When K3Ir2Zn7 (#139) is calculated with r²SCAN+rVV10, the heat of formation is 0.00 eV/atom.
When nitrogen at an interstitial site in Ta3B2 (#127) is calculated with r²SCAN, the binding energy Eb of one inserted N atom is 0.06 eV, the volume occupied by a single inserted N atom is 7.4 Å³ and the change in total magnetization of the cell upon insertion of one N atom is 0.00 Bohr magnetons.
When La4Ir (#141) is calculated with r²SCAN (remark: the magnetic order is undecided), the highest magnetic moment on any atom is 0.06 Bohr magnetons, the magnetization is 0.05 T and the Fermi-level spin polarization magnitude is 16 %.
When Ba5Si8O21 (#15) is calculated with HSE06, the calculated Eg^dir is 6.30 eV and the calculated electronic band gap Eg with SOC included is 6.30 eV.
When GaHf3N2 (P63/mmc) is calculated with r²SCAN, the volumetric mass density is 12.46 g/cm³, the formation energy with respect to competing phases is 51 meV per atom, the crystal binding energy relative to isolated atoms is 6.73 eV/atom and the DOS at the Fermi level is 0.37 per eV per atom.
We ran r²SCAN+rVV10 on the (130) surface of Sr2CdAs2 (#36) and found that its ionization potential is 3.46 eV.
When the (001) surface of Cs3Hg4 (#71) is calculated with RPBE (remark: relaxed again to a b axis 12% longer than its try's), the E_ads(N) from RPBE is 2.54 eV.
We ran the study of adsorption in HSE06+D4 (starting from r²SCAN's structures) on the (011) surface of NaTa3O8 (#72) and found that its HSE06-D4 adsorption energy of OH is 1.54 eV.
When the (110) surface of ZnSiAsP (#24) is calculated with band alignment (HSE06, as a correction to r²SCAN+rVV10), the HSE06 min(CBO, VBO) vs. CdTe is -0.10 eV, the HSE06 valence band offset (hole barrier) from CdTe at the most stable surface is -0.10 eV and the HSE06 conduction band offset relative to CdTe for the most stable surface is 0.32 eV.
When interstitial Cl in FeCo2B (Pnma) is calculated with r²SCAN, the change in total magnetization of the cell upon insertion of one Cl atom is -1.57 Bohr magnetons.
We ran PBEsol on ScZr (#187) and found that its heat of formation is 0.01 eV/atom.
When La2Pt3Ge (#166) is calculated with r²SCAN, the compression modulus is 137 GPa.